Calculated properties

Formula & Space group & Case & Method & εs & observed \\
\hline
tetragonal hafnium oxide & P4_2/nmc & -1.6% biaxial strain parallel to (001) & DFT (PBEsol) & 40 & unstrained HfO2 (phase not stated): static permittivity 25 (298 K) \\
cubic calcium chloride & Fm-3m & +2% biaxial strain parallel to (001) & DFT (PBEsol) & 11 & unstrained CaCl2 (deformed rutile, Pnnm): static permittivity 10.5 \\
In2GeSiO7 & Cm & - & DFT (PBE) & 11 & - \\
cubic rubidium auride & Pm-3m & +1.5% biaxial strain parallel to (001) & DFT (PBE) & 10 & - \\